First-principles data

r2SCAN run on Al10 Cr2 Mg1 (Cmcm) finished: quadrupole coupling size (Cr) = 6.94 MHz, highest NQR line (Cr) = 3.49 MHz
r2SCAN run on C3 Sc3 W1 (Cmcm) finished: absorption of a small sphere in water (400 to 700 nm) = 16 μm²/μm³, absorption of a small sphere in water (700 to 1350 nm) = 5.8 μm²/μm³
r2SCAN run on Hf2 Mn3 Si4 (P2₁/c) finished: mean Bader basin volume (Hf) = 13.7 Å³, mean Bader basin volume (Mn) = 11.6 Å³, mean Bader basin volume (Si) = 17.0 Å³
r²SCAN+rVV10 run on Cs2MgSnBr6 (Fm-3m) finished: electron density of states mass = 0.90 m_e, effective density of conduction states at 300 K = 2.1e+19 per cm³, distance to the next conduction band = 1.53 eV, hole mass = 1.1 m_e, hole density of states mass = 5.8 m_e, effective density of valence states at 300 K = 3.5e+20 per cm³